Y5SiSe4 (Immm); DFT-r2SCAN; formation energy per atom: -1.9 eV atom⁻¹
Ba2SrUO6 (Fm-3m); DFT-HSE06; formation energy per atom: -3.1 eV atom⁻¹; vs observed: Ba2SrUO6 (perovskite type): formation enthalpy -3257.3 kJ/mol (298.15 K, solution calorimetry)
Ca₂BeAs₂ (#72); r2SCAN+rVV10; formation energy per atom: -1.1 eV atom⁻¹
LiWSbO₆ (#113); DFT-r2SCAN; formation energy per atom: -2.1 eV atom⁻¹
BaSr3Cu12O16 (Immm); DFT-HSE06; formation energy per atom: -1.2 eV atom⁻¹
La₄As₃H₃ (#220); r2SCAN+rVV10; formation energy per atom: -1.2 eV atom⁻¹
CaY₂HfSe₆ (#12); r2SCAN+rVV10; formation energy per atom: -2.0 eV atom⁻¹
TiSi₄O₁₀ (#82); DFT-HSE06; formation energy per atom: -3.0 eV atom⁻¹
PdHf₇O₁₆ (#9); DFT-r2SCAN; formation energy per atom: -3.3 eV atom⁻¹
Ag₈Cu₇Al₁₆RhS₃₂ (#111); r2SCANh; formation energy per atom: -0.9 eV atom⁻¹
MnNi₂Pt₃ (#65); DFT-r2SCAN; formation energy per atom: -0.4 eV atom⁻¹
BaIrAs₂ (#11); DFT-r2SCAN; formation energy per atom: -0.8 eV atom⁻¹
Li2Sc2Zr5N8 (P3m1); DFT-PBEsol; formation energy per atom: -1.8 eV atom⁻¹
LuMoN₃ (#15); DFT-r2SCAN; formation energy per atom: -1.1 eV atom⁻¹
AgGa₆Br₆Cl₅ (#1); rev-vdW-DF2; formation energy per atom: -0.8 eV atom⁻¹
Y₂Ge₃Te₆ (#12); r2SCAN+rVV10; formation energy per atom: -0.7 eV atom⁻¹